Calculated properties

ωB97M-V/SMD//B3LYP-D4 with no outer waters predicts that [MoO₃(C₂H₃O₂)₂(H₂O)]2− in water (distorted octahedral, singlet, ligand bound by 2 carboxyl O; ligand, in any protonation state: acetate) has a Wiberg bond order from Mo to the ligand's carboxyl O of 0.26, a lowest Wiberg bond order from Mo to oxo of 1.50, a highest Wiberg bond order from Mo to oxo of 1.51 and a Wiberg bond order from Mo to water of 0.22.